Computed values

reduced-density amorphous InGaZnO4 (ρ = 5.24 g cm⁻³), O atom (bonded to 1 In, 1 Ga and 1 Zn at 1.84 to 2.08 Å), defect-free, melt-quenched sample 8 by DFT (r2SCAN) (remark: such values missed their lab check; a learned potential made the glass) => ¹⁷O NMR quadrupolar coupling parameter C_Q 5.29 MHz, electric field gradient asymmetry parameter 0.23